DFT results

Mg(ClO₃)₂·2H₂O (P2₁/c)
functional: r²SCAN+rVV10
mean atoms-in-molecules (AIM) basin volume for Mg: 4.6 Å³
mean atoms-in-molecules (AIM) basin volume for H: 1.9 Å³
mean atoms-in-molecules (AIM) basin volume for Cl: 10.9 Å³
mean atoms-in-molecules (AIM) basin volume for O: 15.8 Å³